DFT-HSE06 predicts that a (110)-oriented ScNi$_2$Zn surface (P4/mmm, #123) (t$_{film}$ = 6.6 Å) (remark: doubtful) has a density of states within about 0.2 eV of the Fermi level of 0.325 states/eV per atom.

r2SCAN+rVV10 predicts that $\mathrm{Sb_{Ir}}$ in B2 IrAl (Pm$\bar{3}$m, #221) (1 of 16 replaced) (remark: doubtful: it includes the strain energy of another functional's geometry) has a substitution energy of 5.59 eV.

As measured, YN (Fm-3m) has a band gap of 1.5 eV. HISS predicts that rock-salt YN (Fm-3m) has a calculated widest gap near the Fermi level of 1.611 eV and a calculated gap between filled and empty levels of 1.611 eV.

SevenNet-l3i5+D3(BJ) (machine-learned potential) gives Sr$_3$SnGe$_2$F$_{18}$ (R32, #155) a formation energy of -3.13 eV per atom.